DFT results

Zn2SnO4 (P4122) with W on 12.5% of the Sn sites (1.5×10²¹ cm⁻³), periodic array of neutral dopants, at the undoped r2SCAN lattice, no spin-orbit coupling
functional: LAK on r2SCAN geometries
remark: not checked against measurements; dopant states pin the Fermi level, so the carrier count is an estimate
magnetic moment per dopant: 1.92 μB
magnetic moment on W: 1.51 μB
magnetic moment on W's neighbors: 0.07 μB